Computed values

amorphous 5:1:3 indium-gallium-zinc oxide, In atom (bonded to 6 O at 2.13 to 2.34 Å) (the lower in coupling of 2 such), defect-free, melt-quenched sample 2 by r²SCAN with semicore states (remark: such values missed their lab check, which had only other elements; a learned potential made the glass) → quadrupole coupling C_Q of ¹¹⁵In -140 MHz
low-density amorphous InGaZnO$_{4}$ (5.53 g/cm³), In atom (bonded to 6 O; 3.83 Å from the defect) at interstitial H (charge -1; as H on metal; nearest metals Zn at 1.6 Å, Ga at 2.0 Å, Zn at 3.0 Å, Zn at 3.1 Å and In at 3.2 Å) by LAK on r²SCAN geometries (remark: such values missed their lab check, which had only other elements; a learned potential made the glass; usually not the lowest form at this charge) → quadrupole coupling C_Q of ¹¹⁵In -210 MHz
amorphous In-Ga oxide (In:Ga = 1:2), In atom (with a share of the trapped electrons; neighbours O at 2.13, 2.15 and 2.36 Å; nearest metal Ga at 2.79 Å; 1.96 Å from the defect) at an O vacancy holding one H (charge -1; as H on metal; the missing O was bonded to 2 In and 1 Ga; nearest metals Ga at 1.5 Å, In at 2.0 Å, In at 2.4 Å, Ga at 3.0 Å and Ga at 3.4 Å) by r2SCAN (remark: such values missed their lab check, which had only other elements; a learned potential made the glass; metals trap two of the electrons, and in HSE06 such forms are almost never as stable as charge +1; the sign means little, as η is near 1) → quadrupole coupling C_Q of ¹¹⁵In -392 MHz, field-gradient asymmetry η 1
amorphous 4:1:1 indium-gallium-zinc oxide, In atom (bonded to 5 O; 3.74 Å from the defect) at an O vacancy (charge 0; the missing O was bonded to 3 In; nearest metals In at 1.5 Å, In at 1.9 Å, In at 2.9 Å, In at 3.5 Å and In at 3.7 Å) by LAK on r²SCAN geometries (remark: such values missed their lab check, which had only other elements; a learned potential made the glass; the structure isn't a minimum in HSE06) → quadrupole coupling C_Q of ¹¹⁵In 153 MHz
amorphous 5:1:6 indium-gallium-zinc oxide, In atom (with a share of the trapped electrons; neighbours O at 2.10, 2.10 and 2.13 Å; nearest metal In at 2.86 Å; 1.85 Å from the defect) at an O vacancy (charge 0; the missing O was bonded to 2 In and 2 Zn; nearest metals Zn at 1.7 Å, In at 1.8 Å, In at 2.0 Å, Zn at 2.4 Å and Zn at 3.1 Å) by LAK on r²SCAN geometries (remark: such values missed their lab check, which had only other elements; a learned potential made the glass) → quadrupole coupling C_Q of ¹¹⁵In -90 MHz, field-gradient asymmetry η 0.58
amorphous In-Ga-Zn oxide (In:Ga:Zn = 3:1:1), In atom (bonded to 5 O at 2.05 to 2.31 Å) (the higher in coupling of 2 such), defect-free, quenched sample 2 by HSE06 on r²SCAN geometries (remark: such values missed their lab check, which had only other elements; a learned potential made the glass) → quadrupole coupling C_Q of ¹¹⁵In -168 MHz
amorphous 3:1:2 indium-gallium-zinc oxide, In atom (bonded to 4 O at 2.04 to 2.14 Å), defect-free, melt-quenched sample 5 by LAK on r²SCAN geometries (remark: such values missed their lab check, which had only other elements; a learned potential made the glass; the sign means little, as η is near 1) → quadrupole coupling C_Q of ¹¹⁵In 284 MHz
amorphous In-Zn oxide (In:Zn = 1:1), In atom (bonded to 6 O at 2.12 to 2.62 Å), defect-free, quenched sample 3 by r2SCAN (remark: such values missed their lab check, which had only other elements; a learned potential made the glass) → quadrupole coupling C_Q of ¹¹⁵In -222 MHz, field-gradient asymmetry η 0.70
amorphous In-Ga-Zn oxide (In:Ga:Zn = 2:1:1), In atom (bonded to 6 O; to 5 O without the defect; 2.83 Å from the defect) at interstitial H (charge -1; as a hydroxyl; nearest metals Zn at 2.5 Å, Ga at 2.8 Å, In at 2.8 Å, In at 3.0 Å and In at 3.0 Å) by r2SCAN (remark: such values missed their lab check, which had only other elements; a learned potential made the glass; it may ionize in a larger cell; metals trap two of the electrons, and in HSE06 such forms are almost never as stable as charge +1) → quadrupole coupling C_Q of ¹¹⁵In -126 MHz, field-gradient asymmetry η 0.68
amorphous 4:2:3 indium-gallium-zinc oxide, In atom (bonded to 5 O; to 6 O without the defect; 3.95 Å from the defect) at interstitial H (charge -1; as H on metal; nearest metals Zn at 1.6 Å, Zn at 2.0 Å, Ga at 2.5 Å, In at 3.2 Å and In at 3.2 Å) by HSE06 on r²SCAN geometries (remark: such values missed their lab check, which had only other elements; a learned potential made the glass; usually not the lowest form at this charge) → quadrupole coupling C_Q of ¹¹⁵In -225 MHz
a-In-Zn-O (cation ratio In:Zn = 1:3), In atom (bonded to 5 O at 2.06 to 2.29 Å), defect-free, melt-quenched sample 3 by LAK on r²SCAN geometries (remark: such values missed their lab check, which had only other elements; a learned potential made the glass) → quadrupole coupling C_Q of ¹¹⁵In -194 MHz
amorphous 2:2:1 indium-gallium-zinc oxide, In atom (bonded to 6 O; 3.20 Å from the defect) at interstitial H (charge +1; as a hydroxyl; nearest metals In at 2.6 Å, Ga at 2.6 Å, In at 2.7 Å, Ga at 2.7 Å and Ga at 3.0 Å) by HSE06 on r²SCAN geometries (remark: such values missed their lab check, which had only other elements; a learned potential made the glass) → quadrupole coupling C_Q of ¹¹⁵In 119 MHz
amorphous 1:3:2 indium-gallium-zinc oxide, In atom (bonded to 6 O; 3.55 Å from the defect) at an O vacancy (charge +2; the missing O was bonded to 1 In and 2 Ga; nearest metals Ga at 2.2 Å, In at 2.6 Å, Ga at 3.0 Å, Zn at 3.4 Å and In at 3.5 Å) by r2SCAN (remark: such values missed their lab check, which had only other elements; a learned potential made the glass; includes a lasting rearrangement of the glass) → quadrupole coupling C_Q of ¹¹⁵In 125 MHz, field-gradient asymmetry η 0.44
amorphous 2:1:2 indium-gallium-zinc oxide, In atom (bonded to 6 O at 2.14 to 2.37 Å), defect-free, melt-quenched sample 4 by HSE06 on r²SCAN geometries (remark: such values missed their lab check, which had only other elements; a learned potential made the glass) → quadrupole coupling C_Q of ¹¹⁵In 161 MHz
amorphous In-Zn oxide (In:Zn = 5:1), In atom (bonded to 5 O; 3.24 Å from the defect) at an O vacancy (charge +2; the missing O was bonded to 2 In and 1 Zn; nearest metals In at 1.9 Å, Zn at 2.0 Å, In at 2.2 Å, In at 3.0 Å and In at 3.2 Å) by HSE06 on r²SCAN geometries (remark: such values missed their lab check, which had only other elements; a learned potential made the glass; the structure isn't a minimum in HSE06) → quadrupole coupling C_Q of ¹¹⁵In 214 MHz
In$_{2}$O$_{3}$ in the amorphous phase, In atom (bonded to 6 O at 2.08 to 2.50 Å), defect-free, melt-quenched sample 1 by r²SCAN with semicore states (remark: such values missed their lab check, which had only other elements; a learned potential made the glass) → quadrupole coupling C_Q of ¹¹⁵In 207 MHz
a-In-Ga-O (cation ratio In:Ga = 1:1), In atom (bonded to 6 O at 2.03 to 2.41 Å), defect-free, melt-quenched sample 4 by HSE06 on r²SCAN geometries (remark: such values missed their lab check, which had only other elements; a learned potential made the glass) → quadrupole coupling C_Q of ¹¹⁵In -416 MHz
amorphous 1:1:2 indium-gallium-zinc oxide, In atom (bonded to 6 O; 2.44 Å from the defect) at an O vacancy (charge +2; the missing O was bonded to 2 In and 2 Zn; nearest metals Zn at 2.0 Å, In at 2.4 Å, In at 2.4 Å, Zn at 3.0 Å and Ga at 3.4 Å) by r2SCAN (remark: such values missed their lab check, which had only other elements; a learned potential made the glass; includes a lasting rearrangement of the glass) → quadrupole coupling C_Q of ¹¹⁵In -260 MHz, field-gradient asymmetry η 0.55
amorphous 10:1:1 indium-gallium-zinc oxide, In atom (bonded to 5 O at 2.04 to 2.43 Å), defect-free, melt-quenched sample 4 by r2SCAN (remark: such values missed their lab check, which had only other elements; a learned potential made the glass) → quadrupole coupling C_Q of ¹¹⁵In 237 MHz, field-gradient asymmetry η 0.74
amorphous In-Ga-Zn oxide (In:Ga:Zn = 1:2:1), In atom (with a share of the trapped electrons; neighbours O at 2.06, 2.07, 2.26 and 2.32 Å; nearest metal In at 2.92 Å; 5.35 Å from the defect) at interstitial H (charge -1; as a hydroxyl; nearest metals In at 2.5 Å, In at 2.6 Å, In at 2.6 Å, Ga at 2.9 Å and In at 3.0 Å) by r2SCAN (remark: such values missed their lab check, which had only other elements; a learned potential made the glass; it may ionize in a larger cell; metals trap two of the electrons, and in HSE06 such forms are almost never as stable as charge +1; includes a lasting rearrangement of the glass) → quadrupole coupling C_Q of ¹¹⁵In -294 MHz, field-gradient asymmetry η 0.80
amorphous In-Ga-Zn oxide (In:Ga:Zn = 2:1:3), In atom (bonded to 6 O at 2.08 to 2.43 Å), defect-free, quenched sample 1 by LAK on r²SCAN geometries (remark: such values missed their lab check, which had only other elements; a learned potential made the glass) → quadrupole coupling C_Q of ¹¹⁵In -214 MHz
amorphous 3:2:1 indium-gallium-zinc oxide, In atom (bonded to 5 O at 2.02 to 2.54 Å), defect-free, melt-quenched sample 2 by LAK on r²SCAN geometries (remark: such values missed their lab check, which had only other elements; a learned potential made the glass) → quadrupole coupling C_Q of ¹¹⁵In 236 MHz